DFT results

[HSE06-D3(BJ)//r2SCAN+rVV10] amorphous SiO2 with a surface OH concentration of 4.1 × 10¹⁴ cm⁻², etch step (*O)SiF3 + HBr(g) → *OH + SiBrF3(g) (HBr breaking the last Si-O back bond; once the site has reacted with 2 HF), scission of the 1.60 Å bond at the Si with starting bonds Si-F 1.56, 1.57, 1.57 Å and Si-O 1.60 Å, in-plane cell area 1.45 nm² (remark: not checked against measurements; a better way to the gas may need less; one patch of a glass that a learned potential made; one site of one small amorphous model; the surface is metastable, as it has a lower form): E_des of the gaseous product = 0.42 eV
[rev-vdW-DF2//r2SCAN+rVV10] H-terminated Si(001)-(2×1) under +3.0% biaxial strain, reaction H* + H* → H2(g) (recombinative desorption; both atoms leave one Si atom) with both atoms from the first of two neighbouring top atoms that aren't dimerised (SiH-H and SiH-H), slab model with a 2.51 nm² lateral cell (remark: not checked against measurements; includes a rearrangement after desorption): ΔE_des of the gaseous product = -0.12 eV